{"formula": "MnTiBa2Se6", "sg": "P-3m1", "xc": "DFT (PBEsol)", "remark": "not the ground state", "magnetic moment [μB/atom]": 0.28}
{"formula": "(101)-oriented Al3Fe2Mn surface", "sg": "P4/mmm", "case": "film thickness 5.4 Å", "xc": "N12", "magnetic moment [μB/atom]": 0.70}
{"formula": "(11-20)-oriented VMgN2 surface", "sg": "R-3m", "case": "film thickness 7.2 Å", "xc": "DFT (r2SCAN)", "magnetic moment [μB/atom]": 0.13}
{"formula": "(100)-oriented Co2Ge3O8 surface", "sg": "C2/m", "case": "film thickness 4.8 Å", "xc": "hybrid DFT (HSE06)", "magnetic moment [μB/atom]": 0.46}
{"formula": "NiI3", "sg": "R-3", "case": "free-standing 2D crystal, 1 layer thick", "xc": "r2SCAN+D3(BJ)", "magnetic moment [μB/atom]": 0.25}
{"formula": "Al3PtFe2", "sg": "P4/mmm", "xc": "DFT (r2SCAN)", "magnetic moment [μB/atom]": 0.06}
{"formula": "Ni6Pd5Mn", "sg": "Pmm2", "xc": "DFT (PBEsol)", "remark": "doubtful", "magnetic moment [μB/atom]": 0.75}
{"formula": "(010)-oriented FeBaN3 surface", "sg": "C2/m", "case": "film thickness 8.9 Å", "xc": "hybrid DFT (HSE06)", "magnetic moment [μB/atom]": 0.30}
{"formula": "TiAgIn", "case": "(11-20) film, about 9 Å thick, with Mg for the outermost Ag", "xc": "HSE12s", "magnetic moment [μB/atom]": 0.57}
{"formula": "(11-20)-oriented Co2RhMo surface", "sg": "P3m1", "case": "film thickness 4.0 Å", "xc": "SOGGA", "magnetic moment [μB/atom]": 1.01}
{"formula": "(110)-oriented Ni2Co2Fe surface", "sg": "I4mm", "case": "film thickness 3.5 Å", "xc": "DFT (r2SCAN)", "magnetic moment [μB/atom]": 1.72}
{"formula": "CrPdAs", "sg": "Pnma", "case": "(001) surface, 15.1 Å film", "xc": "DFT (PBEsol)", "magnetic moment [μB/atom]": 1.01}
{"formula": "(010)-oriented potassium manganese chloride surface", "sg": "P2_1/m", "case": "film thickness 7.8 Å", "xc": "DFT (PBEsol)", "remark": "not the ground state", "magnetic moment [μB/atom]": 1.00}
{"formula": "CuTa2O6", "sg": "P-1", "case": "(100) surface, 10.9 Å film", "xc": "DFT (r2SCAN)", "remark": "not the ground state", "magnetic moment [μB/atom]": 0.11}
{"formula": "(101)-oriented CoCr2B2 surface", "sg": "P4/mbm", "case": "film thickness 7.8 Å", "xc": "HISS", "magnetic moment [μB/atom]": 1.27}
{"formula": "(11-20)-oriented Co3Rh2Ru2 surface", "sg": "R3m", "case": "film thickness 6.5 Å", "xc": "vdW-DF2", "magnetic moment [μB/atom]": 0.83}
{"formula": "Ni2Mn", "case": "film with its surfaces parallel to the (001) planes, ≈11-Å-thick layer, film plane {100} in the underlying cubic frame, outermost Mn exchanged for Co", "xc": "DFT (r2SCAN)", "magnetic moment [μB/atom]": 1.40}
{"formula": "Co6PdMn", "sg": "P-6m2", "xc": "DFT (r2SCAN)", "magnetic moment [μB/atom]": 1.88}
{"formula": "Zn6Au8FeMn", "sg": "I4/mmm", "xc": "DFT (PBEsol)", "magnetic moment [μB/atom]": 0.41}
{"formula": "(100)-oriented CoNa3O2 surface", "sg": "P4_2/mnm", "case": "film thickness 9.3 Å", "xc": "DFT (r2SCAN)", "magnetic moment [μB/atom]": 0.33}
{"formula": "(100)-oriented IrFeB surface", "sg": "Fdd2", "case": "film thickness 8.4 Å", "xc": "hybrid DFT (HSE06)", "magnetic moment [μB/atom]": 1.02}
{"formula": "(110)-oriented GaFe4Ti3 surface", "sg": "P4/mmm", "case": "film thickness 10.3 Å", "xc": "DFT (PBEsol)", "magnetic moment [μB/atom]": 0.24}
{"formula": "AgCu2Au2Ni4", "sg": "Cm", "xc": "DFT (r2SCAN)", "magnetic moment [μB/atom]": 0.19}
{"formula": "(110)-oriented InCo2Ta surface", "sg": "Fm-3m", "case": "film thickness 4.3 Å", "xc": "DFT (PBEsol)", "magnetic moment [μB/atom]": 0.00}